## Ni₃La₂Ba₄O₁₀ (Fmmm)
r²SCAN+U results
density: 6.33 g/cm³
energy above competing phases: 64 meV/atom

## CoLi₂H₇ (Imm2)
HSE06 results
calculated band gap: 4.10 eV